First-principles data

| Formula | Space group | System | Method | Remark | Workfunction [eV] |
|---|---|---|---|---|---|
| BaRuP (barium ruthenium phosphide) | P4/nmm | (101) surface plane, d_slab = 11.2 Å | HSE06 | - | 3.13 |
| Ru-Ni-Cu compound Ru2NiCu5 | P3m1 | (11-20) surface plane, d_slab = 6.4 Å | HISS | - | 4.54 |
| TaWMo | - | (100) film, about 13 Å thick | HSE06 | - | 4.20 |
| MoInO4 (molybdenum indium oxide) | Cmmm | (010) surface plane, d_slab = 10.2 Å | r²SCAN | - | 4.81 |
| PdBr3 | C2/m | sheet, 1 layer | r2SCAN+D3(BJ)-ATM | - | 5.88 |
| Zr2PdSi2 | Immm | (100) surface, 5.7 Å film | LDA | - | 3.88 |
| In-Sn compound In8Sn3 | C2/m | (100) surface plane, d_slab = 15.3 Å | HSE06 | doubtful: the cells may differ in a second way, such as a distortion that only some of them made, so their differences needn't come from the stated change | 3.87 |
| V3Te2 (vanadium telluride) | I4/mmm | 2D sheet, 2-layer slab | rVV10 | - | 4.02 |
| Pt-Pd compound Pt4Pd3 | Immm | (100) surface plane, d_slab = 4.1 Å | BEEF-vdW | - | 5.26 |
| ZnMoN2 (zinc molybdenum nitride) | P6_3mc | (11-20) surface plane, d_slab = 5.8 Å | GGA-PBEsol | - | 3.86 |
| niobium(IV) sulfide | P-6m2 | 2D sheet, 1-layer | rVV10 | - | 6.20 |
| HfNb5C4 | C2/m | (100) surface, 6.6 Å film | HSEsol | - | 4.20 |
| HfTiMoNi | F-43m | (110) surface, 4.4 Å film | GGA-PBEsol | - | 4.10 |
| Pd2Te | - | (001) film, about 12 Å thick, with Ni for the outermost Pd | HSE06 | - | 4.42 |
| CrB-type scandium monosilicide(100) surface | - | d_slab = 5.9 Å | GGA-PBEsol | - | 3.96 |
| In5As2Sb3 | R-3m | (11-20) surface, 8.2 Å film | HSE06 | - | 4.65 |
| Yb-Au-In compound YbAuIn2 | Cmcm | (001) surface plane, d_slab = 7.5 Å | MS-PBEl | - | 3.88 |
| ordered Zr0.5Ti0.5SeTe | P2/m | 2D sheet, 2-layer slab | LDA | - | 5.31 |
| Zr2AlSi2 (zirconium aluminum silicide) | C2/c | (010) surface plane, d_slab = 10.4 Å | rMS-RPBEl | - | 3.60 |
| Cr2Rh3Zn | P4/mmm | (101) surface, 5.7 Å film | GGA-PBEsol | - | 4.32 |
| Y2Pd2In | - | (100) film, about 8 Å thick | r²SCAN | - | 3.17 |
| Sr2CuO2ClI | I4mm | (100) surface, 9.9 Å film | r²SCAN | - | 4.43 |
| MgMnP (magnesium manganese phosphide) | P4/nmm | (100) surface plane, d_slab = 7.4 Å | HSE06 | - | 4.14 |
| Zr-Co-Pd-Al compound Zr3Co2PdAl3 | P-62m | (10-10) surface plane, d_slab = 12.0 Å | r²SCAN | - | 3.82 |
| GdPt2Si2 (gadolinium platinum silicide) | P4/nmm | (100) surface plane, d_slab = 6.3 Å | GGA-PBEsol | - | 4.36 |
| V-Ru compound V7Ru5 | Cmmm | (010) surface plane, d_slab = 12.6 Å | HSE06 | - | 4.85 |
| In-Cu-Au-Sn compound InCu3Au4Sn4 | C2/m | (100) surface plane, d_slab = 19.9 Å | HISS | - | 4.67 |
| Ir-Ni compound Ir3Ni | I4/mmm | (100) surface plane, d_slab = 3.7 Å | optPBE-vdW | - | 5.66 |
| Pd-Ni compound Pd2Ni | I4/mmm | (001) surface plane, d_slab = 21.8 Å | GGA-PBEsol | - | 5.14 |
| La-Ni-Zn compound La2Ni2Zn | Immm | (100) surface plane, d_slab = 6.5 Å | HSE12s+SOC | - | 2.73 |
| CoPt2Ni | Pmm2 | (110) surface, 8.6 Å film | HSE06 | - | 4.88 |
| Mo-Ru-Al compound MoRu2Al | - | thin film exposing the (110) face, thickness ~8 Å, Cu replacing the outermost Ru atoms | r²SCAN | - | 4.45 |